Simulation summary

Task: estimate the BEEF-vdW result for PtNi2Al3 (P4/mmm) (remark: without LO-TO splitting).
Answer: top zone-centre optical mode 348 cm-1

Q: What does PET-MAD-S 1.6 (machine-learned potential) give for BaPdP (P63/mmc) (remark: without LO-TO splitting)?
A: The top zone-centre optical mode is 250 cm-1.

Task: estimate the SG4 result for niggliite (PtSn) (remark: without LO-TO splitting).
Answer: top zone-centre optical mode 194 cm-1

Task: estimate the MACE-MPA-0 (machine-learned potential) result for Mn2GeSe4 (Cmmm, #65) (remark: not the ground state; without LO-TO splitting).
Answer: top zone-centre optical mode 219 cm-1

Task: estimate the DFT (PBEsol) result for CdB2O4 (cadmium metaborate) (Cccm, #66) (uniaxial strain ∥ [100]: +0.8%) (remark: without LO-TO splitting).
Answer: top zone-centre optical mode 1201 cm-1

Q: What does PET-MAD-S 1.6+D3(BJ) (machine-learned potential) give for PdPbF6 (R-3, #148) (-1% (0001) biaxial strain) (remark: without LO-TO splitting)?
A: The top zone-centre optical mode is 564 cm-1.

Q: What does rev-vdW-DF2 give for TiSi2-type RuAl2 (+1% (100) biaxial strain) (remark: without LO-TO splitting)?
A: The top zone-centre optical mode is 447 cm-1.

Q: What does PET-OMat-S (machine-learned potential) give for RhPt2NiAl4 (Cmmm, #65) (remark: without LO-TO splitting)?
A: The top zone-centre optical mode is 358 cm-1.

Q: What does DFT (PBEsol) give for AgZn3InS5 (P1) (remark: without LO-TO splitting)?
A: The top zone-centre optical mode is 343 cm-1.

Task: estimate the r2SCAN meta-GGA result for Nb7Cr (Cmmm, #65) (remark: without LO-TO splitting).
Answer: top zone-centre optical mode 236 cm-1

Task: estimate the DFT (PBEsol) result for Fr2AgAsCl6 (Fm-3m) (+1.2% biaxial strain in the (001) plane) (remark: without LO-TO splitting).
Answer: top zone-centre optical mode 256 cm-1

Q: What does DFT (PBEsol) give for AgRb2GaF6 (P-3m1, #164) (remark: without LO-TO splitting)?
A: The top zone-centre optical mode is 487 cm-1.